formula & symmetry & system & method & ΔHf [eV/atom] \\
\hline
magnesium tantalate & C2/m, no. 12 & no spin & r²SCAN & -2.85 \\